Simulation summary

Compound & Symmetry & System & Theory & Remark & Result & experiment \\
\hline
Nb$_{3}$Ti & Fm-3m, no. 225 & neutral vacant Nb site ($\mathrm{Va_{Nb}}$) (next to 8 Nb), titanium-rich, 32 atoms/cell & PET-MAD-S 1.6 (machine-learned potential) & - & energy of formation 2.25 eV & - \\
Ta2O5 & C2/m & - & PBEsol & - & enthalpy of formation -2.77 eV atom⁻¹ & Ta2O5 (phase not stated): formation enthalpy -489 kcal/mol (298 K) \\
InIr$_{2}$Nb$_{2}$ & P4/mbm, no. 127 & (100) facet, 11.5 Å thick film & r2SCAN & - & density of states within about 0.2 eV of the Fermi energy 0.727 states/eV per atom & - \\
Hg$_{2}$CdSSe$_{2}$ & Cmc2$_{1}$, no. 36 & (100) facet, 12.8 Å thick film & PBEsol & - & ionization potential 5.59 eV & - \\
Cu2In & Fd-3m & Mg substituting for In, 1 in 8 & r2SCAN & doubtful & substitution energy -0.42 eV & - \\
CuNi$_{5}$Ge$_{2}$ & Pbam, no. 55 & Bi substituting for Ge ($\mathrm{Bi_{Ge}}$), 1 in every 8 substituted & r2SCAN & - & density of states within about 0.4 eV of the Fermi energy 0.535 states/eV per atom & - \\
CrAsTe & Pca21 & - & HSE06 & - & lattice parameter a 6.380 angstrom; b lattice parameter 6.390 angstrom; c-axis length 6.383 angstrom; volumetric mass density 6.497 g cm⁻³; mean nearest-neighbour distance 2.572 angstrom; shortest interatomic distance 2.557 angstrom & - \\
Ni$_{5}$Si$_{2}$ & Cccm, no. 66 & neutral vacant Ni site ($\mathrm{Va_{Ni}}$) (13-fold site), silicon-rich, 28 atoms/cell & r2SCAN & - & energy of formation 0.66 eV & - \\
TiZrHf$_{4}$S$_{2}$Se$_{10}$ & P1, no. 1 & - & PET-OMAD-S (machine-learned potential) & doubtful: it includes the strain energy of another functional's geometry & mixing energy relative to Hf$_{2}$TiSSe$_{5}$ and Hf$_{2}$ZrSSe$_{5}$ in the Cm structure 1.906 meV per atom & - \\
copper germanium sulphide & Imm2, no. 44 & (010) facet, 11.0 Å thick film & SG4 & - & density of states within about 0.2 eV of the Fermi energy 0.076 states/eV per atom & - \\
Ni$_{3}$Pd$_{3}$Fe$_{2}$Mn & R32, no. 155 & - & r2SCAN+rVV10 & doubtful: it includes the strain energy of another functional's geometry & enthalpy of formation -0.06 eV atom⁻¹ & - \\
AlAg$_{4}$Mg$_{3}$ & I4/mmm, no. 139 & Cd substituting for Mg ($\mathrm{Cd_{Mg}}$) (14-fold site), 1 in every 15 substituted & r2SCAN & - & density of states within about 0.4 eV of the Fermi energy 0.226 states/eV per atom & - \\